Q: What does PET-MAD-S 1.6 (machine-learned potential) give for WTiO4 [Cmmm]?
A: The minimum optical phonon frequency ω_min at the Γ point (imaginary modes negative) is 108.7 cm^-1.

Task: estimate the PET-OMAD-S (machine-learned potential) result for SnGeSTe [R3m].
Answer: minimum optical phonon frequency ω_min at the Γ point (imaginary modes negative) 68.71 cm^-1

Q: What does PET-OMat-S (machine-learned potential) give for NiIn₂ [I4/mcm]?
A: The minimum optical phonon frequency ω_min at the Γ point (imaginary modes negative) is 64.13 cm^-1.

Q: What does MACE-MPA-0 (machine-learned potential) give for Sr₂HfTiO₆ [I4/m]?
A: The minimum optical phonon frequency ω_min at the Γ point (imaginary modes negative) is -39.96 cm^-1.

Task: estimate the MEAM (force field) result for PdNi3 [Pmmn].
Answer: minimum optical phonon frequency ω_min at the Γ point (imaginary modes negative) 128.1 cm^-1

Q: What does rigid-ion Morse (force field) give for orthorhombic perovskite MgGeO₃?
A: The minimum optical phonon frequency ω_min at the Γ point (imaginary modes negative) is 129.7 cm^-1.

Q: What does PET-MAD-S 1.6 (machine-learned potential) give for Ga₄AlP₅ [I-4m2]?
A: The minimum optical phonon frequency ω_min at the Γ point (imaginary modes negative) is 77.42 cm^-1.

Q: What does GGA-PBEsol give for WMo₂Si₆ [C222]?
A: The minimum optical phonon frequency ω_min at the Γ point (imaginary modes negative) is 169.8 cm^-1.

Task: estimate the Stillinger-Weber (force field) result for Cd₄SSeTe₂ [Cm].
Answer: minimum optical phonon frequency ω_min at the Γ point (imaginary modes negative) 63.32 cm^-1

Task: estimate the GGA-PBEsol result for LuLa [P-6m2].
Answer: minimum optical phonon frequency ω_min at the Γ point (imaginary modes negative) 50.44 cm^-1

Q: What does EAM (force field) give for TiCuAl3 [P3m1]?
A: The minimum optical phonon frequency ω_min at the Γ point (imaginary modes negative) is 90.50 cm^-1.

Task: estimate the GGA-PBEsol result for In₄AlP₄Sb [I-4].
Answer: minimum optical phonon frequency ω_min at the Γ point (imaginary modes negative) 61.11 cm^-1

Task: estimate the SevenNet-l3i5 (machine-learned potential) result for HfTa₂Ge₆ [C222].
Answer: minimum optical phonon frequency ω_min at the Γ point (imaginary modes negative) 96.15 cm^-1

Q: What does rev-vdW-DF2 give for Sn₂AsBr [Pmn2₁]?
A: The minimum optical phonon frequency ω_min at the Γ point (imaginary modes negative) is 30.71 cm^-1.

Q: What does PBE+D3(BJ) give for SnZnSe₂ [R3m]?
A: The minimum optical phonon frequency ω_min at the Γ point (imaginary modes negative) is 35.79 cm^-1.

Q: What does EAM (force field) give for W₄Mo₃ [I4/mmm]?
A: The minimum optical phonon frequency ω_min at the Γ point (imaginary modes negative) is 81.33 cm^-1.

Q: What does PET-OMAD-S (machine-learned potential) give for Ga4AlAs5 [Imm2]?
A: The minimum optical phonon frequency ω_min at the Γ point (imaginary modes negative) is 58.58 cm^-1.

Task: estimate the GGA-PBEsol result for PbCdTe2 [R-3m].
Answer: minimum optical phonon frequency ω_min at the Γ point (imaginary modes negative) 54.92 cm^-1

Q: What does GGA-PBE give for Ca₃SSe₂ [P-6m2]?
A: The minimum optical phonon frequency ω_min at the Γ point (imaginary modes negative) is 71.10 cm^-1 and the relative permittivity εr (electronic contribution, averaged over directions) is 5.411.

Task: estimate the GGA-PBE result for GaAl₄As₃Sb₂ [R3m].
Answer: minimum optical phonon frequency ω_min at the Γ point (imaginary modes negative) 37.38 cm^-1

Q: What does GGA-PBEsol give for Hf₃ZrN₄ [C2/m]?
A: The minimum optical phonon frequency ω_min at the Γ point (imaginary modes negative) is 123.1 cm^-1.

Q: What does MEAM (force field) give for Fe₂Co₄Ni [C2/m]?
A: The minimum optical phonon frequency ω_min at the Γ point (imaginary modes negative) is 130.1 cm^-1.

Task: estimate the SevenNet-0 (machine-learned potential) result for Pb₂SnS₂Se [P3m1].
Answer: minimum optical phonon frequency ω_min at the Γ point (imaginary modes negative) -37.46 cm^-1

Task: estimate the PET-OMat-S+D3(BJ) (machine-learned potential) result for In₆Te₃Se₂S [Cm].
Answer: minimum optical phonon frequency ω_min at the Γ point (imaginary modes negative) 28.52 cm^-1

Task: estimate the EAM (force field) result for Fe2Co3Al [P4/mmm].
Answer: minimum optical phonon frequency ω_min at the Γ point (imaginary modes negative) 126.0 cm^-1

Task: estimate the GGA-PBE result for Cd2Zn3S4Se [R3m].
Answer: minimum optical phonon frequency ω_min at the Γ point (imaginary modes negative) 33.54 cm^-1

Task: estimate the PET-OMAD-S (machine-learned potential) result for LiAgTa2Te6 [C2/m].
Answer: minimum optical phonon frequency ω_min at the Γ point (imaginary modes negative) 16.95 cm^-1

Task: estimate the PET-OMat-S (machine-learned potential) result for Ta₂W₃Mo [Cmm2].
Answer: minimum optical phonon frequency ω_min at the Γ point (imaginary modes negative) 57.31 cm^-1

Task: estimate the PET-OMAD-S+D3(BJ) (machine-learned potential) result for Bi₄Sb₂Te₉ [C2/m].
Answer: minimum optical phonon frequency ω_min at the Γ point (imaginary modes negative) 35.12 cm^-1

Task: estimate the GGA-PBE result for RuZnB₄ [Pmm2].
Answer: minimum optical phonon frequency ω_min at the Γ point (imaginary modes negative) 84.78 cm^-1

Task: estimate the DFT-LDA result for Sc₃Ga₂N₅ [C2/m].
Answer: minimum optical phonon frequency ω_min at the Γ point (imaginary modes negative) 88.34 cm^-1 and relative permittivity εr (electronic contribution, averaged over directions) 9.635

Q: What does GGA-PBEsol give for HfZr2N3 [C2/m]?
A: The minimum optical phonon frequency ω_min at the Γ point (imaginary modes negative) is 114.6 cm^-1.